Computed values

Task: estimate the HSE result for Ca5Mg [P-6m2].
Answer: N(E) within ~0.4 eV of EF 0.912 states/eV per atom

Task: estimate the MS1 result for θ-TaN [#187].
Answer: N(E) within ~0.4 eV of EF 0.046 states/eV per atom